DFT results

With DD-PBE0 on HSE06 geometries, we obtain for Cl on C's site next to Ga on Si's site in 4H-SiC [P63mc] (4H polytype, charge +1, spin 1/2, on the hexagonal site of C and the hexagonal site of Si, about Cs symmetry, nucleus: Si with 4 C at 1.88 to 1.90 Å and 1 Si at 2.63 Å, 2.63 Å from the atom with the most spin, mean of 2 alike) a net spin within the atom's Voronoi cell of 0.050 electrons.
Calculations on a C_O-W_Hf pair in monoclinic HfO2 [P21/c] (charge -1, spin 1/2, on the O site with 4 Hf at a mean 2.20 Å, about C1 symmetry, nucleus: Hf with 6 O at 2.04 to 2.27 Å and 1 C at 2.26 Å, 3.24 Å from the atom with the most spin) with DD-PBE0 on HSE06 geometries yield a net spin within the atom's Voronoi cell of -0.007 electrons.